First-principles data

## amorphous In-Ga oxide (In:Ga = 3:1), O atom (bonded to 3 In and 1 Ga; 2.55 Å from the defect) at interstitial H (charge -1; as H on metal; nearest metals In at 1.8 Å, In at 2.1 Å, In at 2.3 Å, In at 2.8 Å and In at 3.5 Å)
r²SCAN results
remark: not checked against measurements; a learned potential made the glass; usually not the lowest form at this charge; without the cell's charged background, about 0.2 eV higher per unit of positive charge; with the core hole its sign may differ
initial-state oxygen 1s core-electron binding energy minus its mean value in the film without defects: 0.04 eV
ΔE_B(O 1s, initial state) with respect to the same site in the defect-free cell: -0.14 eV

## amorphous Ga2O3, O atom (bonded to 3 Ga; 2.70 Å from the defect) at an O vacancy holding one H (charge +1; as H on metal; the missing O was bonded to 3 Ga; nearest metals Ga at 1.8 Å, Ga at 2.2 Å, Ga at 2.3 Å, Ga at 3.1 Å and Ga at 3.6 Å)
r²SCAN results
remark: not checked against measurements; a learned potential made the glass; without the cell's charged background, about 0.2 eV higher per unit of positive charge; with the core hole its sign may differ
initial-state oxygen 1s core-electron binding energy minus its mean value in the film without defects: -0.27 eV
ΔE_B(O 1s, initial state) with respect to the same site in the defect-free cell: -0.13 eV

## amorphous In2O3, O atom (bonded to 3 In; 3.97 Å from the defect) at interstitial H (charge -1; as a hydroxyl; nearest metals In at 2.6 Å, In at 2.7 Å, In at 2.8 Å, In at 2.8 Å and In at 2.9 Å)
r²SCAN results
remark: not checked against measurements; a learned potential made the glass; metals trap two of the electrons, and in HSE06 such forms are almost never as stable as charge +1; includes a lasting rearrangement of the glass; without the cell's charged background, about 0.2 eV higher per unit of positive charge; with the core hole its sign may differ
initial-state oxygen 1s core-electron binding energy minus its mean value in the film without defects: -0.54 eV
ΔE_B(O 1s, initial state) with respect to the same site in the defect-free cell: -0.14 eV

## amorphous ternary oxide containing gallium and zinc in a mole ratio of 2 to 1, O atom (bonded to 2 Ga and 1 Zn; 3.45 Å from the defect) at an O vacancy holding two H (charge +2; as one H on metal and a hydroxyl; the missing O was bonded to 2 Ga and 1 Zn; nearest metals Zn at 1.7 Å, Ga at 1.8 Å, Ga at 3.1 Å, Ga at 3.3 Å and Ga at 3.3 Å)
r²SCAN results
remark: not checked against measurements; a learned potential made the glass; includes a lasting rearrangement of the glass; without the cell's charged background, about 0.2 eV higher per unit of positive charge; with the core hole its sign may differ
initial-state oxygen 1s core-electron binding energy minus its mean value in the film without defects: 0.29 eV
ΔE_B(O 1s, initial state) with respect to the same site in the defect-free cell: 0.03 eV

## reduced-density amorphous InGaZnO4 (ρ = 5.24 g cm⁻³), O atom (bonded to 1 Ga and 2 Zn; 3.03 Å from the defect) at an O vacancy holding two H (charge 0; as two H on metals; the missing O was bonded to 1 In, 1 Ga and 1 Zn; nearest metals Ga at 1.7 Å, Zn at 2.0 Å, In at 2.6 Å, Zn at 3.0 Å and In at 3.6 Å)
r²SCAN results
remark: not checked against measurements; a learned potential made the glass; includes a lasting rearrangement of the glass; with the core hole its sign may differ
initial-state oxygen 1s core-electron binding energy minus its mean value in the film without defects: -0.22 eV
ΔE_B(O 1s, initial state) with respect to the same site in the defect-free cell: -0.34 eV

## amorphous ternary oxide containing indium and gallium in a mole ratio of 1 to 1, O atom (bonded to 1 In and 2 Ga; to 2 In and 2 Ga without the defect; 3.49 Å from the defect) at an O vacancy (charge +2; the missing O was bonded to 1 In and 2 Ga; nearest metals Ga at 1.8 Å, In at 1.9 Å, Ga at 2.9 Å, Ga at 3.2 Å and In at 3.7 Å)
r²SCAN results
remark: not checked against measurements; a learned potential made the glass; without the cell's charged background, about 0.2 eV higher per unit of positive charge; with the core hole its sign may differ
initial-state oxygen 1s core-electron binding energy minus its mean value in the film without defects: -0.02 eV
ΔE_B(O 1s, initial state) with respect to the same site in the defect-free cell: -0.59 eV

## amorphous In-Ga-Zn-O (In:Ga:Zn = 1:2:1), O atom (bonded to 1 In and 2 Ga; 3.24 Å from the defect) at an O vacancy (charge 0; the missing O was bonded to 1 In, 1 Ga and 1 Zn; nearest metals Ga at 1.6 Å, Zn at 1.8 Å, In at 2.5 Å, Zn at 3.2 Å and Ga at 3.3 Å)
r²SCAN results
remark: not checked against measurements; a learned potential made the glass; with the core hole its sign may differ
initial-state oxygen 1s core-electron binding energy minus its mean value in the film without defects: 0.77 eV
ΔE_B(O 1s, initial state) with respect to the same site in the defect-free cell: 0.31 eV

## amorphous ternary oxide containing indium and gallium in a mole ratio of 2 to 1, O atom (bonded to 2 In and 1 Ga; to 3 In and 1 Ga without the defect; 3.54 Å from the defect) at an O vacancy holding two H (charge 0; as two H on metals; the missing O was bonded to 2 In and 1 Ga; nearest metals Ga at 1.9 Å, In at 2.0 Å, In at 2.1 Å, In at 3.4 Å and In at 3.8 Å)
r²SCAN results
remark: not checked against measurements; a learned potential made the glass; the structure isn't a minimum in HSE06; includes a lasting rearrangement of the glass; with the core hole its sign may differ
initial-state oxygen 1s core-electron binding energy minus its mean value in the film without defects: -0.29 eV
ΔE_B(O 1s, initial state) with respect to the same site in the defect-free cell: -0.29 eV